We ran HSE06 hybrid DFT on the (11-20) ordered Cd0.6Zn0.4Se0.2Te0.8 surface (#160) (8.8 Å film) and found that its electron affinity is 3.6 eV. When the (110) CaSbO4 surface (#2) (11.4 Å film) is calculated with DFT-LDA, the electron affinity is 4.0 eV. We ran DFT (PBEsol) on the (100) SnPb4S5 surface (#12) (12.0 Å film) and found that its electron affinity is 3.9 eV. We ran DFT-LDA on a two-dimensional crystal of ordered Sn0.5Ge0.5S0.5Se0.5 (#11) (2 layers) and found that its electron affinity is 4.1 eV. We ran sX-LDA on the (11-20) AlCaAsO surface (#186) (9.7 Å film) and found that its electron affinity is 2.6 eV. We ran DFT-LDA on the (110) caesium peroxide surface (#64) (10.6 Å film) and found that its electron affinity is 1.1 eV. When the (11-20) Pb2MgS2Se surface (#156) (4.1 Å film) is calculated with WC, the electron affinity is 2.9 eV. When a two-dimensional crystal of Sn2TeSe6 is calculated with DFT (PBEsol), the electron affinity is 5.0 eV. We ran r2SCAN meta-GGA on the (11-20) PdY2As2 surface (#186) (4.2 Å film) and found that its electron affinity is 3.5 eV. We ran HISS on the (110) surface of Sr2Mn2SnO8 (C2/m) (15.5 Å film) and found that its electron affinity is 3.0 eV. When a two-dimensional crystal of titanium(II) chloride (#12) (1 layer) is calculated with DFT-LDA, the electron affinity is 4.5 eV. When a two-dimensional crystal of FeC6Sn2N6 (#147) (1 layer) is calculated with revTPSS, the electron affinity is 1.6 eV. We ran r2SCAN+D4+SOC on the (100) surface of BaCuSF (P4/nmm) (16.1 Å film) and found that its electron affinity is 1.5 eV. We ran DFT (PBEsol) on a (110) film of Tl5BiTe4 (about 9 Å thick (on the ordered crystal's own axes), with In for the outermost Tl) and found that its electron affinity is 3.8 eV. We ran HSE06 hybrid DFT on the (11-20) CuGePSe surface (#160) (17.3 Å film) (remark: doubtful) and found that its electron affinity is 4.7 eV. We ran DFT (PBEsol) on the (11-20) ordered Mg0.5Cd0.5S0.5Se0.5 surface (#156) (6.3 Å film) and found that its electron affinity is 3.7 eV. When a two-dimensional crystal of InGeTe3 (#162) (2 layers) is calculated with rVV10, the electron affinity is 4.9 eV. When the (11-20) SrLiP surface (#194) (6.5 Å film) is calculated with rVV10, the electron affinity is 3.2 eV. We ran HISS on the (110) CsPSSe2 surface (#71) (17.0 Å film) and found that its electron affinity is 2.9 eV. When a two-dimensional crystal of ordered W0.75Mo0.25S1.75Se0.25 (#6) (1 layer) is calculated with r2SCAN+rVV10 (remark: doubtful), the electron affinity is 4.0 eV. When the (100) surface of InAlS2 (C2) (15.0 Å film) is calculated with HSEsol, the electron affinity is 3.3 eV. When the V_F^0 defect (site 3 of 6) in a sheet of Bi2ZnF12 (30-atom cell) is calculated with r2SCAN meta-GGA (remark: doubtful), the electron affinity is 8.3 eV. We ran HSE12 on the (110) thortveitite-type manganese(II) diarsenate surface (10.4 Å film) (remark: not the ground state) and found that its electron affinity is 3.5 eV. When a two-dimensional crystal of SrO4Cl2 (#68) (2 layers) is calculated with HSE06+D3, the electron affinity is 1.0 eV. We ran r2SCAN meta-GGA on a (010) thin film of scandium orthoaluminate (about 8 Å thick (on the ordered crystal's own axes), with In for the outermost Sc) and found that its electron affinity is 3.9 eV. When a two-dimensional crystal of Pt3MnO8 is calculated with HISS, the electron affinity is 5.9 eV. When the (001) Pb2SrF6 surface (#71) (12.4 Å film) is calculated with HLE16, the electron affinity is 2.0 eV. When the (010) PdNaKS2 surface (#36) (22.0 Å film) is calculated with DFT (PBEsol), the electron affinity is 3.4 eV. When the (110) Ag3KTe2 surface (#12) (8.6 Å film) is calculated with HSE06 hybrid DFT, the electron affinity is 2.9 eV. We ran SCAN+rVV10 on a (11-20) thin film of ZnKP (about 10 Å thick (on the ordered crystal's own axes), with Cs for the outermost K) and found that its electron affinity is 1.8 eV. When the (100) Bi2Se2Te surface (#71) (12.7 Å film) is calculated with HSE12s, the electron affinity is 4.2 eV. We ran r2SCAN+D4 on the (010) Cd2Rb2OSe2 surface (#12) (8.5 Å film) and found that its electron affinity is 2.7 eV.